Simulation summary

With r2SCAN+rVV10, we obtain for Ba2LaS3 (P-3m1) an occupied S 3p band center relative to the Fermi level of -3.93 eV.
With r2SCAN+rVV10, we obtain for LiEuBi (Pnma) an occupied Bi 6p band center relative to the Fermi level of -2.42 eV.
Calculations on Tl2Cu2GeTe4 (Fmm2) with r2SCAN+rVV10 yield an occupied Ge 4s band center relative to the Fermi level of -9.54 eV, a Ge 4p orbital occupancy per atom of 2.5, a Te 5s orbital occupancy per atom of 1.8, an occupied Te 5s band center relative to the Fermi level of -11.43 eV, a Te 5p orbital occupancy per atom of 4.4 and an occupied Te 5p band center relative to the Fermi level of -2.96 eV.
Calculations on Y8SiSe3S4 (R-3m) with r²SCAN yield an occupied S 3p band center relative to the Fermi level of -5.50 eV.
With r2SCAN+rVV10, we obtain for CsGdAuTe3 (Cmcm) an occupied Au 5d band center relative to the Fermi level of -3.94 eV, a Te 5s orbital occupancy per atom of 1.8, an occupied Te 5s band center relative to the Fermi level of -10.58 eV, a Te 5p orbital occupancy per atom of 4.6 and an occupied Te 5p band center relative to the Fermi level of -1.85 eV.
Calculations on PdGaSb (F-43m) with r²SCAN yield an occupied Sb 5s band center relative to the Fermi level of -9.67 eV, a Sb 5p orbital occupancy per atom of 3.2 and an occupied Sb 5p band center relative to the Fermi level of -3.86 eV.
Calculations on Ba2SrSn2As4 (C2/m) with r2SCAN+rVV10 yield an occupied As 4s band center relative to the Fermi level of -10.81 eV, an As 4p orbital occupancy per atom of 4.2 and an occupied As 4p band center relative to the Fermi level of -2.81 eV.
Calculations on La8GeAs3Se4 (R-3m) with r2SCAN+rVV10 yield an occupied Ge 4p band center relative to the Fermi level of -1.39 eV, an As 4s orbital occupancy per atom of 1.5, an occupied As 4s band center relative to the Fermi level of -10.51 eV, an As 4p orbital occupancy per atom of 3.8, an occupied As 4p band center relative to the Fermi level of -2.52 eV and a Se 4p orbital occupancy per atom of 4.5.
Calculations on La2AgGeSe5 (Cmc2_1) with r2SCAN+rVV10 yield an occupied Ge 4s band center relative to the Fermi level of -8.88 eV, a Ge 4p orbital occupancy per atom of 2.2, a Se 4p orbital occupancy per atom of 4.6 and an occupied Se 4p band center relative to the Fermi level of -3.51 eV.
Calculations on HgIn2Bi (Fm-3m) with r2SCAN+rVV10 yield an occupied Bi 6s band center relative to the Fermi level of -10.75 eV, a Bi 6p orbital occupancy per atom of 3.2 and an occupied Bi 6p band center relative to the Fermi level of -2.90 eV.
Calculations on TaV2InC2 (P63/mmc) with r²SCAN yield an occupied In 5p band center relative to the Fermi level of -3.56 eV, a C 2p orbital occupancy per atom of 3.3 and an occupied C 2p band center relative to the Fermi level of -4.75 eV.
With r2SCAN+rVV10, we obtain for BiScS2 (P2/c) an occupied S 3p band center relative to the Fermi level of -3.29 eV.
Calculations on Ge3SbTe6 (P21/m) with r2SCAN+rVV10 yield an occupied Sb 5p band center relative to the Fermi level of -3.55 eV, a Te 5s orbital occupancy per atom of 1.8, an occupied Te 5s band center relative to the Fermi level of -11.27 eV, a Te 5p orbital occupancy per atom of 4.1 and an occupied Te 5p band center relative to the Fermi level of -2.85 eV.
With r2SCAN+rVV10, we obtain for La8As4Se3S (R-3m) an occupied As 4p band center relative to the Fermi level of -2.58 eV, a Se 4p orbital occupancy per atom of 4.5, an occupied Se 4p band center relative to the Fermi level of -4.26 eV, a S 3p orbital occupancy per atom of 4.6 and an occupied S 3p band center relative to the Fermi level of -4.38 eV.
Calculations on Y3AsTe2 (P-3m1) with r2SCAN+rVV10 yield an occupied Te 5s band center relative to the Fermi level of -12.88 eV, a Te 5p orbital occupancy per atom of 4.5 and an occupied Te 5p band center relative to the Fermi level of -4.55 eV.
With r2SCAN+rVV10, we obtain for La6Sb2PSe3 (C2/m) an occupied Sb 5p band center relative to the Fermi level of -2.33 eV, a P 3p orbital occupancy per atom of 3.8, an occupied P 3p band center relative to the Fermi level of -2.67 eV, a Se 4p orbital occupancy per atom of 4.5 and an occupied Se 4p band center relative to the Fermi level of -4.21 eV.
Calculations on ScZrAs2 (P4/mmm) with r²SCAN yield an occupied As 4p band center relative to the Fermi level of -3.65 eV.
Calculations on Y2CuAs2 (P6_3/mmc) with r²SCAN yield an occupied As 4p band center relative to the Fermi level of -3.46 eV.
With r2SCAN+rVV10, we obtain for La5BiS4 (C2/m) an occupied Bi 6p band center relative to the Fermi level of -2.31 eV, a S 3p orbital occupancy per atom of 4.5 and an occupied S 3p band center relative to the Fermi level of -4.59 eV.
With r²SCAN, we obtain for Pt2SbS4 (I4_1/a) an occupied S 3p band center relative to the Fermi level of -3.85 eV.
Calculations on TiInBi (Ima2) with r²SCAN yield an occupied Bi 6s band center relative to the Fermi level of -10.95 eV, a Bi 6p orbital occupancy per atom of 3.3 and an occupied Bi 6p band center relative to the Fermi level of -2.82 eV.
With r²SCAN, we obtain for Ho5Ge3C (P6_3/mcm) an occupied C 2p band center relative to the Fermi level of -1.75 eV.
With r²SCAN, we obtain for Zr2As3Se (P4mm) an occupied Se 4p band center relative to the Fermi level of -4.35 eV.
Calculations on Sn3Te2Se (P-3m1) with r2SCAN+rVV10 yield an occupied Te 5p band center relative to the Fermi level of -3.48 eV, a Se 4p orbital occupancy per atom of 4.5 and an occupied Se 4p band center relative to the Fermi level of -3.80 eV.
With r²SCAN, we obtain for Ti2Cr2AlC3 (P63/mmc) an occupied C 2p band center relative to the Fermi level of -3.74 eV.
Calculations on Co4InAs3 (Imm2) with r²SCAN yield an occupied As 4s band center relative to the Fermi level of -12.04 eV, an As 4p orbital occupancy per atom of 3.6 and an occupied As 4p band center relative to the Fermi level of -4.59 eV.
With r2SCAN+rVV10, we obtain for La5PTe4 (I4/mmm) an occupied Te 5s band center relative to the Fermi level of -12.16 eV, a Te 5p orbital occupancy per atom of 4.4 and an occupied Te 5p band center relative to the Fermi level of -3.91 eV.
Calculations on Ba2InBi4 (I4/mmm) with r2SCAN+rVV10 yield an occupied Bi 6s band center relative to the Fermi level of -10.47 eV, a Bi 6p orbital occupancy per atom of 3.6 and an occupied Bi 6p band center relative to the Fermi level of -1.98 eV.
With r2SCAN+rVV10, we obtain for Ba2SrSn2Sb4 (C2/m) an occupied Sb 5s band center relative to the Fermi level of -9.37 eV, a Sb 5p orbital occupancy per atom of 4.1 and an occupied Sb 5p band center relative to the Fermi level of -2.63 eV.
With r2SCAN+rVV10, we obtain for CaLa3As4 (Pm-3m) an occupied As 4p band center relative to the Fermi level of -1.09 eV.
With r2SCAN+rVV10, we obtain for Y6BiSb2As3 (C2/m) an occupied Sb 5s band center relative to the Fermi level of -9.06 eV, a Sb 5p orbital occupancy per atom of 3.9, an occupied Sb 5p band center relative to the Fermi level of -2.14 eV, an As 4s orbital occupancy per atom of 1.5, an occupied As 4s band center relative to the Fermi level of -10.65 eV and an As 4p orbital occupancy per atom of 4.0.
Calculations on Mn2GaSe4 (Fd-3m) with r²SCAN yield an occupied Se 4p band center relative to the Fermi level of -3.26 eV.